First-principles data

[r2SCAN] Mn3Ga4 (C2/m), (31-1) surface: surface energy = 1.1 J/m2
[r2SCAN] CaFe4Pt2 (P42/mnm, no. 136), (100) surface: surface energy = 1.7 J/m2
[r2SCAN+rVV10] NaCu2AsS4 (I-42m), (101) surface: surface energy = 0.4 J/m2
[r2SCAN] BaHfV2O8 (C2/m), (11-2) surface: surface energy = 0.6 J/m2